DFT results

- N_O at the head-to-tail 90° (011) DW in o-HfO$_{2}$ (Pca21), a twin that exchanges b and c, by the operation (a,c,b), charge -1, defect at (0.25, 0.75, 0.75) of the non-polar parent's cell, 3-fold O site, one defect per 74 Å² of wall, wall moving with oxygen staying in its cation tetrahedron: LDA on r2SCAN+rVV10 geometries (remark: not checked against measurements) domain-wall motion barrier without the defect, for the same wall area 0.088 eV
- transition state of the gas-phase ligand exchange Cu(dmap)2 + Si2H6 → CuH(dmap) + CH3N(CH3)CH2CH(CH3)OSiH2SiH3, doublet path; dmap: 1-dimethylamino-2-propoxide: ωB97X-D3(BJ) Cu···O separation in the bond undergoing cleavage 1.99 angstrom, Mayer bond index of the breaking Cu···O bond 0.72, Si···H separation in the bond undergoing cleavage 1.62 angstrom, Mayer bond index of the breaking Si···H bond 0.63, incipient Cu–H bond distance 1.83 angstrom, Mayer bond order of the forming Cu-H bond 0.32